Simulation summary

LDA run on 2D GeTe (monolayer, SnS prototype), relaxed from a polar initial structure (remark: not checked against measurements) finished: in-plane lattice constant along armchair = 4.199 angstrom, a_zigzag = 4.142 angstrom, vertical centre-to-centre distance between the highest and lowest atoms = 3.02 angstrom, polar shift of the metal sublattice along the armchair direction = 0.177 angstrom, 2D in-plane polarization P_in = 259 pC/m, cation effective charge over the full polar displacement = 7.9 e
LDA run on an SnS-type monolayer of Ge2SSe (Ge and S above, Ge and Se below), relaxed from a polar start (remark: not checked against measurements) finished: in-plane lattice constant along armchair = 4.011 angstrom, a_zigzag = 3.818 angstrom, vertical centre-to-centre distance between the highest and lowest atoms = 2.48 angstrom, polar shift of the metal sublattice along the armchair direction = 0.290 angstrom, 2D in-plane polarization P_in = 328 pC/m, electrostatic potential difference (top vacuum minus bottom vacuum) = -0.010 V
PBEsol run on an SnS-type monolayer of PbGeSSe (Ge and Se above, Pb and S below), relaxed from a polar start (remark: not checked against measurements) finished: in-plane lattice constant along armchair = 4.168 angstrom, a_zigzag = 4.051 angstrom, vertical centre-to-centre distance between the highest and lowest atoms = 2.75 angstrom, polar shift of the metal sublattice along the armchair direction = 0.211 angstrom, 2D in-plane polarization P_in = 203 pC/m, electrostatic potential difference (top vacuum minus bottom vacuum) = -1.105 V
LDA run on SnS-type monolayer of SnSiTe2 (Si and Te above, Sn and Te below), relaxed from a polar initial structure (remark: not checked against measurements; another form is lower than the polar one) finished: in-plane lattice constant along armchair = 4.401 angstrom, a_zigzag = 4.243 angstrom, vertical centre-to-centre distance between the highest and lowest atoms = 2.94 angstrom, polar shift of the metal sublattice along the armchair direction = 0.258 angstrom, 2D in-plane polarization P_in = 300 pC/m, electrostatic potential difference (top vacuum minus bottom vacuum) = -0.442 V